First-principles data

- Ca3Ni5Ga [C2/c, no. 15]: r2SCAN meta-GGA theoretical band gap 0.00 eV
- Na5Co2F12 [P1, no. 1]: r²SCAN+U average volume per atom 12.4 A^3/atom
- Sr2FeTaO6 [P4/mbm]: r²SCAN+U magnetization M 0.00 μB per atom
- Li4PbO4 (lithium orthoplumbate) [Cmcm, no. 63]: r2SCAN meta-GGA modulus of elasticity in shear 41 GPa, tensile modulus 104 GPa
- Bi2O3 [Pnma]: DFT (PBE) formation energy from the elements -1.15 eV atom⁻¹ [experimental value: Bi2O3 (P21/c): formation enthalpy -577 kJ/mol (298 K)]
- KNaCoO3 [P21, no. 4]: HSE06 hybrid DFT theoretical min. direct gap 3.11 eV, mass density 2.89 g/cm3
- Sr2PdO2F2 [I4/mmm, no. 139]: r2SCAN meta-GGA mass density 5.58 g/cm3, energy of cohesion 5.00 eV atom⁻¹, density of states at the Fermi energy 0.377 per eV per atom
- Cu4NiS4 [I4/m]: r2SCAN meta-GGA formation energy from the elements -0.28 eV atom⁻¹